DFT results

Task: estimate the HSE06 result for the C_O-Sr_Hf complex in baddeleyite-type hafnium oxide.
Answer: net spin moment (charge +2) 0 μB, net spin moment (charge -1) 1 μB, net spin moment (charge -2) 0 μB, net spin moment (charge -3) 1 μB and net spin moment (charge -4) 0 μB

Task: estimate the HSE06 result for the P_C-F_i complex in 4H-silicon carbide (remark: P_C–F_i(+2) is lower with its parts further apart).
Answer: net spin moment (charge +2) 0 μB

Task: estimate the HSE06 result for the Si_As-V_B complex in cubic boron arsenide.
Answer: net spin moment (charge 0) 2 μB, net spin moment (charge -1) 1 μB and net spin moment (charge -2) 0 μB

Q: What does HSE06 give for H_i in beta-gallium oxide?
A: The net spin moment (charge +1) is 0 μB.

Task: estimate the HSE06 result for the C_O-Zr_Al complex in α-alumina.
Answer: net spin moment (charge +3) 0 μB, net spin moment (charge +2) 1 μB, net spin moment (charge +1) 0 μB, net spin moment (charge 0) 1 μB and net spin moment (charge -1) 0 μB

Task: estimate the HSE06 result for Mg_Zr in monoclinic zirconia (P21/c).
Answer: net spin moment (charge 0) 0 μB and net spin moment (charge -2) 0 μB

Q: What does HSE06 give for the Mg_B-V_N complex in zincblende boron nitride?
A: The net spin moment (charge +2) is 0 μB, the net spin moment (charge +1) is 1 μB, the net spin moment (charge 0) is 0 μB and the net spin moment (charge -1) is 1 μB.

Q: What does HSE06 give for the As_Si-Sn_Si complex in silicon (Si)?
A: The net spin moment (charge +1) is 0 μB.

Task: estimate the HSE06 result for the C_O-Cu_i complex in alpha-quartz silica (P3221) (remark: the host may rearrange around C_O–Cu_i(-3); C_O–Cu_i(-3) may not be converged).
Answer: net spin moment (charge -3) 0 μB

Task: estimate the HSE06 result for the Mg_Ga-Si_Ga complex in gallium nitride (GaN).
Answer: net spin moment (charge 0) 0 μB

Task: estimate the HSE06 result for the F_O-La_Hf complex in HZO (HfZrO4) (Pc) (chemically ordered alloy).
Answer: net spin moment (charge +1) 1 μB, net spin moment (charge 0) 0 μB, net spin moment (charge -1) 1 μB and net spin moment (charge -2) 0 μB